With r2SCAN, we obtain for InBi (I41md) a formation energy of 0.10 eV per atom. Calculations on ordered CaGe$_{0.5}$Si$_{1.5}$ (Imm2, orthorhombic) with r2SCAN yield a formation energy of -0.41 eV per atom. With HSE06, we obtain for ordered Sr$_{0.5}$Ca$_{0.5}$SnO$_{3}$ (R$\bar{3}$, rhombohedral) a formation energy of -2.26 eV per atom. With r2SCAN, we obtain for CdZn$_{2}$TeBr$_{4}$ (I$\bar{4}$m2, tetragonal) a formation energy of -0.88 eV per atom. Calculations on beta-BBO (barium metaborate) with HSE06 yield a formation energy of -2.80 eV per atom. With r²SCAN+U, we obtain for Mg2FeSbO6 (R3) a formation energy of -2.26 eV per atom. With r²SCANh, we obtain for ordered Sn$_{0.5}$Ge$_{0.5}$Se (P2$_{1}$3, cubic) a formation energy of -0.30 eV per atom. Calculations on In$_{3}$SnO$_{6}$ (R$\bar{3}$, rhombohedral) with r2SCAN yield a formation energy of -1.70 eV per atom. Calculations on Hf3O2 (R-3c) with r2SCAN yield a formation energy of -2.15 eV per atom. Calculations on K$_{3}$Na$_{2}$AlGe$_{2}$S$_{8}$ (P1, triclinic) with r2SCAN yield a formation energy of -1.13 eV per atom. With PBEsol, we obtain for Sc$_{4}$CON$_{2}$ (P$\bar{3}$m1, trigonal) a formation energy of -2.00 eV per atom. Calculations on ordered NaInSb$_{3.5}$As$_{0.5}$ (P2$_{1}$/m, monoclinic) with r2SCAN yield a formation energy of -0.25 eV per atom.